DFT results

Cl on O's site in amorphous InGaZnO4, charge -1, as a chloride ion, with two electrons trapped near it, with Cl bonded to Zn at 2.35 Å, In at 2.61 Å, Ga at 2.65 Å by r²SCAN (remark: a learned potential made the glass; in a larger cell the conduction band may take its electrons) -> highest harmonic wavenumber of the defect's atoms, with the host held 271 cm-1, Bader charge of that Cl -0.66 e
amorphous SiO2 with 4.1 OH per nm², reaction O-H* + MoO2Br2 → O-MoO2Br* + HBr, 1.45 nm² cell, gas at 10 Pa by transition-state theory on r²SCAN+rVV10 (remark: not checked against measurements; one patch of a glass that a learned potential made; the slab has a lower form) -> Arrhenius activation energy of desorption of the gaseous product (250 °C) 0.30 eV, log10 of the prefactor of desorption of the gaseous product in s⁻¹ (250 °C) 14.9, log10 of the rate constant of desorption of the gaseous product in s⁻¹ (250 °C) 12.0
Rh, interstitial H atom, ground-state configuration along the migration path by RPBE (remark: the same calculation in PBEsol missed its lab check) -> isotropic principal value of the elastic dipole (positive if it expands the crystal) 3.8 eV
CH2OH* → CH2* + OH* on Al/Ni-terminated NiAl(110) by rev-vdW-DF2 (remark: this method missed its lab check) -> activation barrier from the adsorbed reactant 0.51 eV
Gd-doped wurtzite Al0.67Sc0.33N with Gd on 16.7% of cation sites, fully relaxed, single Al24Sc16Gd8N48 SQS by r²SCAN (remark: the same calculation in r2SCAN+rVV10 missed its lab check) -> optical permittivity perpendicular to c 5.50, optical permittivity along c 5.67
Si vacancy near the interface of SiO2 on Si(001) under 1.5% biaxial tension, d = 2.1 Å into Si from interface 1, 4 bonded Si neighbours by HISS (remark: one site in one model; the defect moves or rebonds away from this site; includes a wider rearrangement of the stack; a lower state of another sort isn't counted; the same calculation in HSE06 missed its lab check) -> effective correlation energy U (charge 0) 0.90 eV, effective correlation energy U (charge -1) 0.31 eV
Al adatom defect in free-standing monolayer MoSe2 (2H phase) by rev-vdW-DF2 -> most stable charge with Fermi level in mid gap 1 e
CdTe in F-43m, cubic, Cl interstitial at the Cd-core 30° Shockley partial dislocation, Burgers vector 1/6⟨112⟩, line along ⟨110⟩, glide plane (111), core structure: glide set, unreconstructed, one defect per 18.5 Å of line by r²SCAN -> distance from Cl to its nearest atom (in the bulk, charge -1) 2.73 Å, Löwdin charge of Cl (in the bulk, charge -1) -0.70 e